Simulation summary

With optB88-vdW//r2SCAN+rVV10, we obtain for the reaction [C5H7O2]* + Ru(tmm)(CO)3 → [C5H7O2]Ru(tmm)(CO)2* + CO (Ru(tmm)(CO)3 = tricarbonyl(trimethylenemethane)ruthenium) at a full inhibitor layer of acetylacetone (enol) (bound by Hacac → C5H7O2* + ½ H2; 2.5 per nm²), less one molecule per cell, on bare (0001) face of ruthenium (slab cell with a surface area of 1.57 nm²) (remark: not checked against measurements; a higher saddle may lie on the way; the top may be a constrained point on the way into the layer) a transition-state energy relative to the separated reactants of -0.04 eV. Calculations on the reaction Mo(PhEt)2 → C16H19Mo* + H* (by C-H scission; Mo(PhEt)2 = bis(ethylbenzene)molybdenum) at a full inhibitor layer of butanethiol (bound by BuSH → C4H9S* + ½ H2; 6.1 per nm²) on bare W(110) (1.48 nm² cell) with r2SCAN+rVV10 (remark: not checked against measurements; a structure isn't fully relaxed; from a constrained structure, not a true saddle; the inhibitors move aside, over an unknown barrier) yield a transition-state energy relative to the separated reactants of 5.65 eV, an activation barrier relative to the adsorbed state of 6.22 eV and an inhibitor-induced shift in transition-state energy (inhibited minus uninhibited surface, each at its best site) of 9.55 eV. With ωB97M-V//r2SCAN+rVV10, we obtain for the reaction O-[C5H13O2Si]* + MoO2Cl2 → O-MoO2Cl* + [C5H13O2Si]Cl at a full inhibitor layer of trimethoxy(propyl)silane (bound by Si(nPr)(OMe)3 + H* → SiC5H13O2* + CH4O; 2.0 per nm²) on amorphous WO3 with 4.1 OH per nm² (a model of tungsten's native oxide) (1.46 nm² cell) (remark: not checked against measurements; an unconfirmed saddle; one patch of a glass that a learned potential made) a transition-state energy relative to the separated reactants of 1.21 eV and an activation barrier relative to the adsorbed state of 1.95 eV. Calculations on the reaction O-H* + Ru(tmm)(CO)3 → O-Ru(CO)3(tmm·H)* (Ru(tmm)(CO)3 = tricarbonyl(trimethylenemethane)ruthenium) at a full inhibitor layer of aniline (bound by aniline + OH* → C6H6N* + H2O; 4.3 per nm²), less one molecule per cell, on amorphous InGaZnO4 with 6.9 OH per nm² (1.16 nm² cell) with rev-vdW-DF2//r2SCAN+rVV10 (remark: not checked against measurements; one patch of a glass that a learned potential made; the slab has a lower form) yield a transition-state energy relative to the separated reactants of 1.49 eV, an activation barrier relative to the adsorbed state of 2.06 eV and an inhibitor-induced shift in transition-state energy (inhibited minus uninhibited surface, each at its best site) of 1.10 eV. With optB88-vdW//r2SCAN+rVV10, we obtain for the reaction Ru(tmm)(CO)3 → C7H5O3Ru* + H* (by C-H scission, and then H2O leaves to the gas; Ru(tmm)(CO)3 = tricarbonyl(trimethylenemethane)ruthenium) at a full inhibitor layer of butylphosphonic acid (bound by BuPO3H2 → PC4H10O3* + H*; 2.8 per nm²), less one molecule per cell, on OH-terminated wz-CoO(0001), 5.7 bridge-bonded OH per nm², a model for cobalt's native oxide (slab cell with a surface area of 1.40 nm²) (remark: not checked against measurements; from a constrained structure, not a true saddle; the highest top is that of the by-product's leaving; the true top may be higher; this method nearly closes the oxide's gap) a transition-state energy relative to the separated reactants of 0.82 eV, an activation barrier relative to the adsorbed state of 2.02 eV and an energy of an earlier top, at which the bonds change (relative to the separated reactants) of 0.18 eV. Calculations on the reaction MoO2Cl2 → MoO2Cl* + Cl* at a full inhibitor layer of aniline (bound by aniline + OH* → C6H6N* + H2O; 4.9 per nm²), less one molecule per cell, on hydroxylated wurtzite ZnO(0001), with 5.6 bridging OH per nm² (1.44 nm² cell) with r2SCAN+rVV10 (remark: not checked against measurements; the polar slab has an unscreened field; the top may be a constrained point on the way into the layer; the top of the way in, as none of the reaction's own was located) yield a transition-state energy relative to the separated reactants of -0.07 eV and an inhibitor-induced shift in transition-state energy (inhibited minus uninhibited surface, each at its best site) of 3.35 eV. Calculations on the reaction Ru(EtCp)2 → RuC14H17* + H* (Ru(EtCp)2 = bis(ethylcyclopentadienyl)ruthenium) at a full inhibitor layer of butanethiol (bound by BuSH → C4H9S* + H*; 0.7 per nm²) on dried a-SiO₂ with strained, exposed Si sites and 1.4 free OH/nm² (slab cell with a surface area of 1.45 nm²) with ωB97M-V//r2SCAN+rVV10 (remark: not checked against measurements; from a constrained structure, not a true saddle; one patch of a glass that a learned potential made; the slab has a lower form) yield a transition-state energy relative to the separated reactants of 1.23 eV and an activation barrier relative to the adsorbed state of 2.30 eV. Calculations on the reaction Co(C5H5)(CO)* + H2 → CoH(CO)* + CpH on amorphous Si3N4 with 4.3 NH2 and 4.3 NH per nm², carrying the product of CoCp(CO)2 → Co(C5H5)(CO)* + CO (slab cell with a surface area of 1.16 nm²) with rev-vdW-DF2//r2SCAN+rVV10 (remark: not checked against measurements; a spin crossing wasn't calculated; its edge-sharing tetrahedra may be unusually reactive; one patch of a glass that a learned potential made; the precursor's own reaction is doubtful; the reference surface relaxed to a lower form; the slab has a lower form) yield a transition-state energy relative to the separated reactants of 1.66 eV. With optB88-vdW//r2SCAN+rVV10, we obtain for the reaction O-H* + HfCl4 → O-HfCl3* + HCl at a full inhibitor layer of butanethiol (bound by BuSH + OH* → C4H9S* + H2O; 3.8 per nm²) on monoclinic HfO₂(1̄11) hydroxylated to 2.3 OH/nm² at terminal sites and 2.3 OH/nm² at bridging sites (slab cell with a surface area of 1.31 nm²) (remark: not checked against measurements; from a constrained structure, not a true saddle; the true top may be higher) a transition-state energy relative to the separated reactants of 0.47 eV, an activation barrier relative to the adsorbed state of 1.56 eV and an inhibitor-induced shift in transition-state energy (inhibited minus uninhibited surface, each at its best site) of 2.64 eV. With HSE06-D3(BJ)//r2SCAN+rVV10, we obtain for the reaction O-[C3H9Si]* + InMe3 → O-InMe2* + [C3H9Si]Me (InMe3 = trimethylindium) at a full inhibitor layer of (dimethylamino)trimethylsilane (bound by SiMe3(NMe2) + H* → SiC3H9* + C2H7N; 2.7 per nm²), less one molecule per cell, on OH-terminated amorphous Al₂O₃ (7.2 OH nm⁻²) (slab cell with a surface area of 1.11 nm²) (remark: not checked against measurements; its electronic state is in doubt; one patch of a glass that a learned potential made; the slab has a lower form) a transition-state energy relative to the separated reactants of 2.35 eV and an activation barrier relative to the adsorbed state of 3.70 eV. Calculations on the reaction Hf(NMe2)4 → Hf(NMe2)3* + NMe2* (Hf(NMe2)4 = tetrakis(dimethylamido)hafnium) on hexagonal-phase La₂O₃(0001) hydroxylated to 10.0 OH groups/nm² (slab cell with a surface area of 1.20 nm²) with optB88-vdW//r2SCAN+rVV10 (remark: r2SCAN+rVV10 missed its lab check on barriers; a lower path may exist; the slab has a lower form; the surface has many forms, and lower ones may exist) yield a transition-state energy relative to the separated reactants of -0.66 eV. With optB88-vdW//r2SCAN+rVV10, we obtain for the reaction [C5H7O2]* + TiCl4 → Cl* + [C5H7O2]TiCl3* at a full inhibitor layer of acetylacetone (enol) (bound by Hacac → C5H7O2* + ½ H2; 3.4 per nm²), less one molecule per cell, on bare TiN(100) surface (slab cell with a surface area of 1.78 nm²) (remark: not checked against measurements; from a constrained structure, not a true saddle; the top may be a constrained point on the way into the layer) a transition-state energy relative to the separated reactants of -0.51 eV.